- gaseous WCl2I3: ωB97X-D3(BJ) dipole moment 0.73 D
- gaseous CrO2(NMe2)2, name: bis(dimethylamido)dioxochromium: ωB97M-V without VV10//ωB97X-D3(BJ) dipole moment 4.40 D